[PBE] BIr3Li3Zr2 [R3m, no. 160], B-site C, 1 in 4 (remark: doubtful: it includes the strain energy of another functional's geometry): energy of substitution = 0.94 eV